Simulation summary

rev-vdW-DF2 run on reaction Zr(N(CH3)2)2(Cp)* → Zr(N(CH3)2)(Cp)* + N(CH3)2* on Al-terminated D023-ZrAl3(110) finished: Zr-N distance in the transition state (breaking bond) = 3.86 Å, magnitude of the transition state's imaginary frequency (rigid slab) = 69 cm-1, net Bader charge on the adsorbate in the transition state = -0.77 e, zero-point correction to the forward barrier = -0.07 eV